harmonic transition-state theory on optB88-vdW//rev-vdW-DF2 predicts that the reaction Ru(cyclo[CCHCHCHCHCH])(chd)* → Ru(chd)* + cyclo[CCHCHCHCHCH]* on Al/Ru-terminated RuAl(110) (chd: 1,3-cyclohexadiene) (remark: the same calculation in rev-vdW-DF2 missed its lab check on barriers) has a log10 of the backward rate constant in site⁻¹ s⁻¹ at 300 °C and unit coverages of 5.0.

harmonic transition-state theory on RPBE//rev-vdW-DF2 predicts that SiBr2I* → SiBrI* + Br* on the Si/Ti-terminated C54-TiSi2(131) surface (lattice parameters a < b < c) (remark: a bond is so stretched that an adsorbate may be little more than its pieces) has a log10 of the backward rate constant in site⁻¹ s⁻¹ at 300 °C and unit coverages of 1.0.

harmonic transition-state theory on RPBE//rev-vdW-DF2 predicts that Si3H8(ads) → SiH3SiHSiH3(ads) + H(ads) on iPr-dad-precovered (0.6 nm⁻²) Co/Si-terminated CoSi(100) (1.56 nm² cell, iPr-dad: 1,4-diisopropyl-1,4-diazabutadiene) has a log10 of the backward rate constant in site⁻¹ s⁻¹ at 300 °C and unit coverages of 6.4 and a log10(sr) at 300 °C, with sr the reactive sticking coefficient without blocking by the layer of 0.0.

harmonic transition-state theory on rev-vdW-DF2 predicts that the decomposition of surface-bound CH3CH2I to surface-bound CH2CH2I and H on Rh(111) with 3.0 coadsorbed CH2CHCH2 per nm² (surface cell area 1.01 nm²) (remark: this method missed its lab check on clean surfaces' barriers; the layer rearranges into a higher form than its reference, and a lower one may exist; an adsorbed state may be short-lived) has a log10 of the backward rate constant in site⁻¹ s⁻¹ at 300 °C and unit coverages of 6.7.